DFT results

According to scalar-relativistic LDA, a pair of neutral Be and Zn atoms in vacuum (lowest-energy state found, with respect to the isolated atoms) (remark: not checked against measurements) has an E_int at R = 1.4 Å of 5.579 eV, an E_int at R = 1.5 Å of 3.885 eV, an E_int at R = 1.6 Å of 2.718 eV, an E_int at R = 1.8 Å of 1.052 eV, an E_int at R = 2 Å of 0.213 eV and an E_int at R = 2.2 Å of -0.167 eV. At the DD-PBE0 level, an intact O2 molecule in the interstitial space of amorphous In–Ga–Zn oxide (In/Ga/Zn = 1/1/2) (site bordering a void, geometry at charge 0: spin-triplet O2, both O atoms without metal bonds) (remark: a learned potential made the glass; not checked against measurements, and a related check on crystals missed; one site in one model) shows an acceptor level (0/-) below E_c of 1.06 eV. At the HSE06//r2SCAN+rVV10 level, hydroxylated anatase TiO2(001), with 4.7 terminal OH per nm², after replacing 4.7 OH per nm² by Cl (1.28 nm² cell) shows a valence-band maximum (VBM) of the upper half-slab on the absolute vacuum scale of -8.50 eV and a conduction band minimum of the slab's upper half relative to vacuum of -5.56 eV. According to optB88-vdW//rev-vdW-DF2, SiC adsorbed on Si-terminated MnP-type RhSi(011) (axes b < a < c) (remark: the same calculation in rev-vdW-DF2 missed its lab check; the surface itself rearranges) has a ΔE_f (vs. CH4(g), SiH4(g), H2(g)) of 2.38 eV.